DFT results

tetragonal AgCuZnGeTe₄ (space group I-4, No. 82) by HSE06 → bulk modulus 47 GPa
Pb3Be2S5 (space group R-3m) by PET-OMAD-S (machine-learned potential) (remark: without LO-TO splitting) → highest zone-center phonon frequency 393 cm⁻¹
tetragonal LiAgMoO₄ (space group I-4, No. 82) by LDA (remark: without LO-TO splitting) → highest zone-center phonon frequency 880 cm⁻¹
tetragonal GaAl₂N₃ (space group I-4m2, No. 119) by r²SCAN → volume 10.7 Å³ per atom
orthorhombic ordered K₀.₅Li₀.₅CuBr₂ (space group I222, No. 23), ε_[010] = -0.5%, uniaxial by HISS → volume 28.5 Å³ per atom
tetragonal KBiHf₂O₆ (space group P4mm, No. 99) by LDA (remark: doubtful: it includes the strain energy of another functional's geometry) → formation energy -2.95 eV per atom
tetragonal Rh₅Ni (space group P4/mmm, No. 123), under 4 GPa pressure by PBEsol → lowest optical phonon at the zone centre (negative if imaginary) 103.7 cm⁻¹
rhombohedral In₆NP₄As (space group R3, No. 146), (0001) in-plane biaxial strain of -1% by r2SCAN+rVV10 → energy relative to the unstrained cell 2.354 meV/atom, mean in-plane stress, positive in tension -1.603 GPa
rhombohedral CsRbSn₂O₃ (space group R-3m, No. 166), (10-10) biaxial strain, ε_∥ = -2.4%, ε_⊥ = 0 by PET-OMAD-S (machine-learned potential) → energy relative to the unstrained cell 5.735 meV/atom, mean in-plane stress, positive in tension -1.662 GPa
rhombohedral IrGe (space group R-3m, No. 166) by PBEsol → bulk modulus 189 GPa
Hf2TiPt9 (space group P-3m1), -2.25% biaxial strain in the (0001) plane, other dimensions held by PBEsol → density of states within about 0.4 eV of the Fermi level 0.422 states/eV per atom, energy relative to the unstrained cell 33.02 meV/atom, mean in-plane stress, positive in tension -16.18 GPa
rhombohedral BaTiO₃ (space group R3m, No. 160), ε_[11-20] = +1%, uniaxial by LDA → energy relative to the unstrained cell 0.835 meV/atom, uniaxial stress, positive in tension 2.172 GPa
monoclinic ScGa₅N₆ (space group Cm, No. 8) by r²SCAN → formation energy -0.81 eV per atom
rhombohedral Li₂NaInCl₆ (space group R3, No. 146), (10-10) in-plane biaxial strain of -2.4% by PBEsol → energy relative to the unstrained cell 3.653 meV/atom, mean in-plane stress, positive in tension -1.148 GPa
In2Ga2N3Sb (space group R3m), at 8 GPa by HSE06 → density of states within about 0.2 eV of the Fermi level 0.079 states/eV per atom
tetragonal AgIn₂PSe₂ (space group I-4m2, No. 119) by WC (remark: without LO-TO splitting) → highest zone-center phonon frequency 308 cm⁻¹